orthorhombic Hf₂TaGe₆ [C222, #21]; r2SCAN; states at Fermi level with spin-orbit coupling: 0.26 per eV per atom
LuPbH [P-6m2]; r2SCAN; states at Fermi level with spin-orbit coupling: 0.21 per eV per atom